Simulation summary

Calculations on neutral V_Sc in Sc4ZnN2S (space group #187) (2g position, fractional coordinates 0, 0, 0.36, Sc-rich chemical potential) with r2SCAN yield a formation energy of 3.1 eV.
Calculations on N on Te's site in InGa2Te3 (space group C2/m) (site 4i at 0.15 0 0.05) with r²SCAN+rVV10 with HSE06 band edges yield an E_ZPL (electron capture, initial charge 0) of 1.39 eV, a relaxation energy for electron capture in charge state 0 of 0.23 eV, an average phonon energy for electron capture in charge state 0 of 26 meV, a Huang–Rhys factor (lower bound) for electron capture in the 0 charge state of 8.7, a classical NMP barrier (e⁻ capture, initial charge state 0) of 1.47 eV and a luminescence band maximum for radiative capture of an electron by the defect with charge 0 of 1.16 eV.
Calculations on an O_P-Cd_Ga pair in GaP with HSE06 yield a binding energy of the complex for Fermi level at the valence band maximum (positive if bound) of 1.13 eV, a binding energy of the complex for Fermi level in the middle of the gap (positive if bound) of 1.13 eV, a binding energy of the complex for Fermi level at the conduction band minimum (positive if bound) of 0.22 eV and a binding energy of the complex for neutral pair from neutral constituents (positive if bound) of 2.51 eV.
With r²SCAN on a learned potential's paths, we obtain for Vac_Cu migration in ilmenite-type VCuO3 (space group #148) (ion charge: 1, path: the easiest that leads in all three directions) an energy barrier for 3D migration of 0.70 eV.
Calculations on the (001) surface of C5H3ClCuNS (space group P21/c) (ending in H over H, C (out of CH), C (out of CN), Cl (out of CSCl), C, C, CS (out of CSCl), N (out of CN), H (out of CH), Cu and H) with r²SCAN+rVV10 yield a surface energy per unit area of 0.2 J/m^2.
Calculations on IrBa3O7 (space group #127) with r2SCAN yield a total magnetic moment per atom of 0.1 Bohr magnetons per atom.
With r²SCAN with HSE06 band edges, we obtain for Al_Zn in AlZn2CuSe4 (space group #121) a (+/0) level relative to the valence band maximum of 2.21 eV and a (+/0) level's depth below the conduction band minimum of 0.02 eV.
Calculations on V_O in TaBa3NaO6 (space group #167) with HSE06 (remark: further charges may be stable) yield a (2+/+) level relative to the valence band maximum of 3.08 eV, a (2+/+) level's depth below the conduction band minimum of 1.84 eV, a (+/0) level relative to the valence band maximum of 4.13 eV and a (+/0) level's depth below the conduction band minimum of 0.79 eV.
Calculations on H_i in Ag4Rb2S3 (space group #12) with DD-RSH-CAM yield a (+/-) level relative to the valence band maximum of 1.18 eV and a (+/-) level's depth below the conduction band minimum of 0.22 eV.
Calculations on PdNa2F4(001) surface (space group #14) (top layer F, then Na, from the bulk band edges) with HSE06 yield a valence band maximum below the vacuum level of 6.4 eV.
Calculations on V_Ca in NbCa2N3 (space group #15) (in the growth limit that most favours this defect) with r²SCAN with HSE06 band edges yield a formation energy (E_F = E_g/2) of 2.34 eV.
With r²SCAN with HSE06 band edges, we obtain for N_O in double perovskite Ca3TeO6 (Wyck. 4e, frac. coords [0.17, 0.18, 0.45]) an unpaired electron count at charge +1 of 2, an unpaired electron count at charge 0 of 1 and an unpaired electron count at charge -1 of 0.00.
With r²SCAN+rVV10, we obtain for SnSr4Se5(100) surface (space group #79) (top layer SrSe, then SrSe, SrSe and SrSe, from the bulk band edges) a valence band maximum below the vacuum level of 4.0 eV.
Calculations on La migration by the interstitial mechanism in GaSb (zinc-blende, charge +3) with RPA+ on r²SCAN's orbitals yield an E_m (3D) of 1.89 eV.
Calculations on BiSiTe3(10-13) surface (space group #162) (top layer Te, then Te, half a layer of Si2Te2, Bi, Te and Te) with r²SCAN+rVV10 yield a mean tensile surface stress (τ_11 + τ_22)/2 of 0.2 N/m.
Calculations on O_i in CaGeO3 wollastonite with r²SCAN with HSE06 band edges yield an unpaired electron count at charge +2 of 0.00, an unpaired electron count at charge +1 of 1, an unpaired electron count at charge 0 of 0.00 and an unpaired electron count at charge -2 of 0.00.